Computed values

one-shot HSE06 on r2SCAN+rVV10 orbitals and geometries predicts that a freestanding (111)-oriented film of cubic HfO2 (P-43m, 5 cation layers thick) (at -3% biaxial strain, bare, held to its symmetry) (remark: not checked against measurements) has a ΔE_bulk of the parent crystal at the same strain vs. the strain-free m-phase (P21/c) of 232.1 meV per cation.